r2SCAN run on Pb4GeCSn2 (space group No. 6) finished: electronic DOS in a window of about ±0.2 eV centered on the Fermi energy = 0.366 states/eV per atom
LDA run on MoNiP (space group No. 189), keeping the MnNiP lattice finished: electronic DOS in a window of about ±0.2 eV centered on the Fermi energy = 0.701 states/eV per atom
rev-vdW-DF2 run on Zr2PO (space group No. 166), P = 7.5 GPa finished: electronic DOS in a window of about ±0.2 eV centered on the Fermi energy = 0.531 states/eV per atom, mean magnitude of the group velocity on the Fermi surface = 5.354 10⁵ m/s
LAK run on Sn2PbSi (space group R3m), on the lattice of Sn2GeSi finished: electronic DOS in a window of about ±0.2 eV centered on the Fermi energy = 0.054 states/eV per atom
PBE run on HfRuP (space group No. 189) finished: electronic DOS in a window of about ±0.2 eV centered on the Fermi energy = 0.585 states/eV per atom
r2SCAN run on NiAs-type molybdenum mononitride (space group No. 194) finished: electronic DOS in a window of about ±0.2 eV centered on the Fermi energy = 0.459 states/eV per atom, mean magnitude of the group velocity on the Fermi surface = 7.217 10⁵ m/s
r2SCAN run on In2Mn2N3Cl3 (space group P-6m2), on the lattice of Y2Mn2N3Cl3 finished: electronic DOS in a window of about ±0.2 eV centered on the Fermi energy = 0.149 states/eV per atom, spin polarization P close to the Fermi level = 8.23 %, largest local spin magnetic moment μ_spin = 3.942 Bohr magnetons
PBE run on HfSi (hafnium monosilicide) (space group No. 194), P = 3 GPa (remark: doubtful: the k-mesh, or the interpolation on it, may be too coarse) finished: electronic DOS in a window of about ±0.2 eV centered on the Fermi energy = 0.335 states/eV per atom, mean magnitude of the group velocity on the Fermi surface = 4.629 10⁵ m/s
LDA run on ordered Cd3As1.5Sb0.5 (space group No. 166) finished: electronic DOS in a window of about ±0.2 eV centered on the Fermi energy = 0.311 states/eV per atom
PBEsol+D3 run on monoclinic barium bismuthate (space group No. 12) (remark: doubtful) finished: electronic DOS in a window of about ±0.2 eV centered on the Fermi energy = 0.042 states/eV per atom
r2SCAN run on CaMnBiBr (space group No. 25) (remark: not the ground state; doubtful) finished: electronic DOS in a window of about ±0.2 eV centered on the Fermi energy = 0.051 states/eV per atom, spin polarization P close to the Fermi level = 52.36 %
SCAN run on Pb2HgSe3 (space group No. 71) (remark: doubtful) finished: electronic DOS in a window of about ±0.2 eV centered on the Fermi energy = 0.084 states/eV per atom